First-principles data

formula, space group, system, functional, remark, indium-115 quadrupole coupling constant eQV_zz/h [MHz], asymmetry parameter η
bixbyite indium sesquioxide, "Ia-3, #206", "v_{In}–Mo_{In}, charge +1, spin 1/2, on the In site with 6 O at a mean 2.18 Å and the In site with 6 O at a mean 2.19 Å, about C1 symmetry, nucleus: In with 6 O at 2.11 to 2.27 Å, 2.22 Å from the atom with the most spin", HSE06, "this charge is never the stable one; the sign means little, as η is near 1", 188, 0.98